Calculations on Au2 Cu1 Zn6 (No. 12) with DFT (r2SCAN) yield a computed band gap of 0.0 eV. With DFT (r2SCAN), we obtain for Mg5Pd6Zn (Immm) a computed band gap of 0.0 eV. Calculations on Ca2 Gd1 O6 Ru1 (No. 7) with DFT (r2SCAN) yield a computed band gap of 1.4 eV. Calculations on Ag1 Au5 Mg2 (No. 139) with hybrid DFT (HSE06) yield a computed band gap of 0.0 eV.